Calculated properties

Q: What does PET-MAD-S 1.6+D3(BJ) (machine-learned potential) give for WCrS$_{2}$Se$_{2}$ (P3m1, No. 156) (-3% biaxial strain in the (0001) plane, other dimensions held)?
A: The energy difference ΔE with respect to the unstrained lattice is 27.62 meV per atom and the ⟨σ$_{∥}$⟩ (tension positive) is -8.444 GPa.

Q: What does rev-vdW-DF2 give for Cs3RbLi2In2F12 (R3m)?
A: The conduction-band effective mass is 0.67 m₀.